First-principles data

An O atom (of a hydroxyl; neighbours In at 2.13 Å (which has 6 O), In at 2.13 Å (5 O); H at 0.972 Å; 0.97 Å from the defect) at interstitial H (charge +1; as a hydroxyl; nearest metals In at 2.6 Å, In at 2.7 Å, Zn at 2.8 Å, Zn at 3.0 Å and In at 3.1 Å) in amorphous InGaZnO4 of low density (5.53 g/cm³) was studied in DFT (r2SCAN) (remark: not checked against measurements; a learned potential made the glass; without the cell's charged background, about 0.2 eV higher per unit of positive charge; with the core hole its sign may differ), where its initial-state O 1s core-level shift (CLS) from the mean O binding energy in the defect-free film equals 1.23 eV and its O 1s binding energy shift without final-state effects, relative to the same atom in the absence of the defect equals 1.34 eV.